When gaseous Ga(allyl) (name: (allyl)gallium) is calculated with ωB97M-V without VV10//ωB97X-D3(BJ) (remark: not checked against measurements), the static isotropic electronic polarizability α_iso is 11.2 Å3.

We ran ωB97M-V without VV10//ωB97X-D3(BJ) on gaseous GaCl(OH)2 (name: chlorodihydroxogallium) (remark: not checked against measurements) and found that its static isotropic electronic polarizability α_iso is 7.27 Å3.

We ran ωB97M-V without VV10//ωB97X-D3(BJ) on gaseous ScF3 (name: scandium trifluoride) (remark: not checked against measurements) and found that its static isotropic electronic polarizability α_iso is 4.15 Å3.

We ran ωB97M-V without VV10//ωB97X-D3(BJ) on gaseous InMe(iPr) (name: isopropyl(methyl)indium) (remark: not checked against measurements) and found that its static isotropic electronic polarizability α_iso is 15.6 Å3.

We ran ωB97M-V without VV10//ωB97X-D3(BJ) on gaseous SnCl2(NH2) (name: amidodichlorotin) (remark: not checked against measurements) and found that its static isotropic electronic polarizability α_iso is 12.3 Å3.

When gaseous NbCl5(NH3) (name: amminepentachloroniobium) is calculated with ωB97M-V without VV10//ωB97X-D3(BJ) (remark: not checked against measurements), the static isotropic electronic polarizability α_iso is 20.0 Å3.

When gaseous Mo(MeCp)(CO)2(NO) (name: dicarbonyl(methylcyclopentadienyl)(nitrosyl)molybdenum) is calculated with ωB97M-V without VV10//ωB97X-D3(BJ) (remark: not checked against measurements), the static isotropic electronic polarizability α_iso is 22.3 Å3.

We ran ωB97M-V without VV10//ωB97X-D3(BJ) on gaseous Mo(NtBu)2Br (name: bromobis(tert-butylimido)molybdenum) (remark: not checked against measurements) and found that its static isotropic electronic polarizability α_iso is 27.9 Å3.

When gaseous CrO(OH) (name: hydroxooxochromium) is calculated with ωB97M-V without VV10//ωB97X-D3(BJ) (remark: not checked against measurements), the static isotropic electronic polarizability α_iso is 6.24 Å3.

When gaseous Si(OH)3(OMe) (name: trihydroxy(methoxy)silane) is calculated with ωB97M-V without VV10//ωB97X-D3(BJ) (remark: not checked against measurements), the static isotropic electronic polarizability α_iso is 7.66 Å3.

When gaseous GeOCl2 (name: dichlorooxogermanium) is calculated with ωB97M-V without VV10//ωB97X-D3(BJ) (remark: not checked against measurements), the static isotropic electronic polarizability α_iso is 8.91 Å3.

We ran ωB97M-V without VV10//ωB97X-D3(BJ) on gaseous Ru(CO)4(NMe3) (name: tetracarbonyl(trimethylamine)ruthenium) (remark: not checked against measurements) and found that its static isotropic electronic polarizability α_iso is 21.4 Å3.